{"compound": "orthorhombic Co2Ge3O8", "space_group": "#31", "method": "r2SCAN, with HSE06's ε∞", "low-frequency dielectric constant": 10}